Al2InGa2As5 in Cm, biaxially strained by -1.2% in the (010) plane by PET-OMAD-S+D3(BJ) (machine-learned potential) (remark: without LO-TO splitting) => top zone-centre optical mode 371 cm⁻¹
Al4NAs3 in Amm2, +1% biaxial strain in the (001) plane by SevenNet-l3i5 (machine-learned potential) => volume per atom 19.7 Å³ per atom
Co2NiAl3 in C2/m by HISS+SOC => volume per atom 11.5 Å³ per atom
CsTlZrF6 in P312 by PET-MAD-S 1.6 (machine-learned potential) => wavenumber of the lowest-lying optical phonon at the Brillouin zone centre (negative if imaginary) -43.20 cm⁻¹